Calculated properties

At the r²SCAN ΔSCF on r²SCAN+rVV10 geometries level, an O atom (bonded to O, and to N of the surface) of intact adsorbed O3 on aminated (001) surface of monoclinic HfO₂ with 3.8 bridging NH₂ and 3.8 bridging OH groups per nm² (coverage 0.95 × 10¹⁴ cm⁻²) (remark: not checked against measurements; the surface is metastable, as it has a lower form; at best metastable, as a reacted form is lower; a bond of the surface opens; less sure, as electrons probably drifted into a level that the hole pulls down) shows a core-level O 1s binding-energy shift (relative to O bonded to O in gaseous O3) of -3.25 eV and a final-state (screening) part of the O 1s shift (relative to O bonded to O in gaseous O3) of -2.30 eV.
According to DFT (r2SCAN), the recoil ejection of O from the surface of rearranged form of fluorinated β-Ga2O3(010), with terminal F and bridging F (O recoil perpendicular to and away from the surface, site 3.01 Å below the outermost atom, 4 O–Ga surface bonds, cell area 1.37 nm², 0 K) (remark: not checked against measurements) has a frozen-atom removal energy (to take neutral O far away with every atom frozen) of 8.29 eV.